With r2SCAN+rVV10, we obtain for the reaction Mo(cht)(CO)3 → Mo(cht)(CO)2* + CO* (and then CO leaves to the gas; Mo(cht)(CO)3 = tricarbonyl(cycloheptatriene)molybdenum) at a full inhibitor layer of acetylacetone (enol) (bound by Hacac → C5H7O2* + ½ H2; 3.4 per nm²), less one molecule per cell, on bare TiN(100) (1.78 nm² cell) (remark: a spectator ligand has slipped on or left its metal) a transition-state Bader charge of the reacting Mo atom of 1.33 e and a transition-state Bader charge of the reacting C atom of 0.69 e.

Calculations on the reaction Ru(tmm)(CO)3 → Ru(tmm)(CO)2* + CO (Ru(tmm)(CO)3 = tricarbonyl(trimethylenemethane)ruthenium) on non-crystalline HfO2 with an areal fluorine density of 6.7 atoms nm⁻² (1.19 nm² cell, gas at 10 Pa) with transition-state theory on rev-vdW-DF2//r2SCAN+rVV10 (remark: this method missed its lab check on sticking probabilities; one patch of a glass that a learned potential made; the slab has a lower form) yield an Arrhenius activation energy at 250 °C, relative to the adsorbed state of 1.69 eV, a common logarithm of the forward reaction rate coefficient (per second, from the adsorbed state) at 250 °C of -3.5, a common logarithm of the rate coefficient for the reverse process (per second) at 250 °C of 12.3 and a decadic logarithm of the reaction probability per incident molecule at 250 °C of -14.5.

With rev-vdW-DF2//r2SCAN+rVV10, we obtain for tetrakis(dimethylamido)hafnium adsorbed on a full inhibitor layer of tris(dimethylamino)(methyl)silane (bound by SiMe(NMe2)3 → SiC5H15N2* + C2H6N*; 1.3 per nm²), less one molecule per cell, on bare W(110) (1.48 nm² cell) (remark: not checked against measurements) a molecular adsorption energy (negative if bound) of -1.65 eV.

Calculations on the reaction Mo(CO)6 → Mo(CO)5* + CO on alpha-cristobalite SiO2(101) with 4.9 surface Si-H sites/nm² (1.63 nm² cell, gas at 10 Pa) with transition-state theory on HSE06-D3(BJ)//r2SCAN+rVV10 (remark: r2SCAN+rVV10 missed its lab check on sticking probabilities; a lower path may exist; the saddle may be that of another motion) yield an Arrhenius activation energy at 250 °C, relative to the adsorbed state of 1.52 eV, a common logarithm of the forward reaction rate coefficient (per second, from the adsorbed state) at 250 °C of -1.3, a common logarithm of the rate coefficient for the reverse process (per second) at 250 °C of 8.2 and a decadic logarithm of the reaction probability per incident molecule at 250 °C of -14.0.

With transition-state theory on r2SCAN+rVV10, we obtain for the reaction Ru(tmm)(CO)3 → Ru(tmm)(CO)2* + CO* (Ru(tmm)(CO)3 = tricarbonyl(trimethylenemethane)ruthenium) on Ru(0001) surface with a full monolayer of hydrogen adsorbed at fcc sites (1.01 nm² cell, gas at 10 Pa) (remark: this method missed its lab check on sticking probabilities; another reaction may be faster) an Arrhenius activation energy at 250 °C, relative to the adsorbed state of 1.36 eV, a log10 of the prefactor of the reaction from the adsorbed state in s⁻¹ at 250 °C of 12.0, a common logarithm of the forward reaction rate coefficient (per second, from the adsorbed state) at 250 °C of -1.1, a common logarithm of the rate coefficient for the reverse process (per second) at 250 °C of 1.6 and a log10 of the site-normalized forward reaction rate in s⁻¹ at 250 °C, treating the reaction as irreversible of -9.6.

Calculations on the reaction [C5H9O2]* + HfCl4 → Cl* + [C5H9O2]HfCl3* at a full inhibitor layer of pivalic acid (bound by tBuCOOH → C5H9O2* + ½ H2; 3.4 per nm²) on clean Cu(111) surface (1.48 nm² cell, gas at 10 Pa) with transition-state theory on rev-vdW-DF2//r2SCAN+rVV10 (remark: not checked against measurements; from a constrained structure, not a true saddle; the top may be a constrained point on the way into the layer; with estimated vibrations) yield a common logarithm of the forward reaction rate coefficient (per second, from the adsorbed state) at 250 °C of 4.9 and a log10 of the site-normalized forward reaction rate in s⁻¹ at 250 °C, treating the reaction as irreversible of -5.7.